r2SCAN+rVV10 with HSE06 band edges predicts that the Cu₆Sn₅(100)/RuIn₃(101) interface (remark: this method failed a lab check: a barrier's change between two metals on one substrate) has an electron barrier height of 0.14 eV and a hole barrier height of 0.42 eV.
r2SCAN+rVV10 with HSE06 band edges gives I4/mmm TiAl3(001) on C2221 BaNb2O6(021) (remark: this method failed a lab check: a barrier's change between two metals on one substrate) an electron barrier height of 0.30 eV and a hole barrier height of 4.04 eV.
r2SCAN+rVV10 with HSE06 band edges predicts that the Be(0001)/InSe(0001) [P-6m2] interface (remark: this method failed a lab check: a barrier's change between two metals on one substrate) has an electron barrier height of 0.73 eV and a hole barrier height of 0.38 eV.
hybrid DFT (HSE06) gives Al(001) contact on Ge(001) with interfacial Ge replaced by Ga (at a coverage of 1.55 × 10¹⁴ atoms cm⁻²) (remark: an idealized interface; the same calculation in r2SCAN failed its lab check) a Schottky barrier height for electrons of 0.53 eV and a valence-band Schottky barrier of 0.22 eV.
r2SCAN with HSE06 band edges predicts that Ni₄B₃ on a ZnS(110) substrate (remark: this method failed its lab check) has an electron barrier height of 1.35 eV and a hole barrier height of 2.01 eV.
r2SCAN with hybrid band edges gives GaN with an a-Sr₀.₇Nb₀.₃O₁.₄₅ overlayer (remark: a learned potential made the glass; this method failed a lab check: barrier for electrons) a conduction band offset E_c(Sr₀.₇Nb₀.₃O₁.₄₅) − E_c(GaN) of 1.413 eV.
r2SCAN+rVV10 with HSE06 band edges gives Co(0001)/single-layer WSi₂N₄ (remark: this method failed a lab check: a barrier's change between two contacts, against spectra) an electron barrier height of 1.003 eV and a hole barrier height of 1.691 eV.
r2SCAN+rVV10 with HSE06 band edges gives K(110) bonded to YF₃(111) an electron barrier height of 2.42 eV.
r2SCAN with HSE06 band edges gives Ca on GaSb(110) (remark: this method failed a lab check: a barrier's change between two contacts on one III–V crystal; this method failed a lab check: a barrier's change between two nitrides or other such compounds on Si or Ge) an electron barrier height of 0.35 eV and a hole barrier height of 0.19 eV.
r2SCAN with HSE06 band edges gives NiSi on a Si(111) substrate, with Sb segregation (remark: this method failed its lab check) an electron barrier height of 0.54 eV and a hole barrier height of 0.58 eV.
r2SCAN with HSE06 band edges gives TiSi on a Si(111) substrate, with Ga segregation (remark: this method failed its lab check) an electron barrier height of 0.59 eV and a hole barrier height of 0.53 eV.
r2SCAN with HSE06 band edges gives PdZn on AlN(10-10) (remark: this method failed its lab check) an electron barrier height of 3.13 eV and a hole barrier height of 2.48 eV.
r2SCAN+rVV10 with HSE06 band edges predicts that the NbAs(101)/La₂O₂Te(103) interface (remark: this method failed a lab check: a barrier's change between two metals on one substrate) has an electron barrier height of 1.04 eV and a hole barrier height of 1.58 eV.
r2SCAN+rVV10 with HSE06 band edges gives HfSiS/single-layer WSi₂N₄ (remark: this method failed a lab check: a barrier's change between two contacts, against spectra) an electron barrier height of 1.819 eV and a hole barrier height of 0.875 eV.
r2SCAN+rVV10 with HSE06 band edges gives Ta(110)/single-layer HfS₂ (remark: the sheet didn't stay whole; this method failed a lab check: a barrier's change between two contacts, against spectra) an electron barrier height of 0.521 eV and a hole barrier height of 1.532 eV.
r2SCAN with HSE06 band edges predicts that MoSi₂ on a Si(100) substrate, with W segregation (remark: this method failed its lab check) has an electron barrier height of 0.63 eV and a hole barrier height of 0.48 eV.